PET-OMAD-S (machine-learned potential) run on W3AlC2 in P63/mmc finished: elastic constant C44 = 121.4 GPa
MACE-MPA-0 (machine-learned potential) run on MgInAlO4 in R3m finished: elastic constant C44 = 72.91 GPa, Poisson's ratio (Hill average) = 0.311, longitudinal speed of sound in a polycrystal = 7.163 km/s, transverse speed of sound in a polycrystal = 3.753 km/s, elastic Debye temperature = 553.0 K
PET-OMAD-S+D3(BJ) (machine-learned potential) run on Zr2TiS3Se3 in R3 finished: elastic constant C44 = 23.67 GPa
MACE-MPA-0+D3(BJ) (machine-learned potential) run on ordered InP0.4As0.2Sb0.4 in R3m finished: elastic constant C44 = 15.35 GPa, Poisson's ratio (Hill average) = 0.347, Vickers hardness (empirical estimate) = 2.744 GPa, longitudinal speed of sound in a polycrystal = 3.818 km/s, transverse speed of sound in a polycrystal = 1.849 km/s, elastic Debye temperature = 199.5 K
PET-OMat-S+D3(BJ) (machine-learned potential) run on ordered In0.75Ga0.25Se0.5S0.5 in P3m1 finished: elastic constant C44 = 8.62 GPa, Poisson's ratio (Hill average) = 0.277
PET-OMAD-S (machine-learned potential) run on ordered Cd0.5Zn0.5Te0.25Se0.75 in R3m finished: elastic constant C44 = 16.36 GPa, highest zone-centre vibration of the computed cell = 226.5 cm⁻¹, Poisson's ratio (Hill average) = 0.340, longitudinal speed of sound in a polycrystal = 3.713 km/s, transverse speed of sound in a polycrystal = 1.830 km/s, elastic Debye temperature = 204.9 K
PET-MAD-S 1.6 (machine-learned potential) run on zinc silicon nitride in R3m finished: elastic constant C44 = 81.86 GPa
PET-OMAD-S+D3(BJ) (machine-learned potential) run on ordered In0.5Ga0.5Se in R3m finished: elastic constant C44 = 11.01 GPa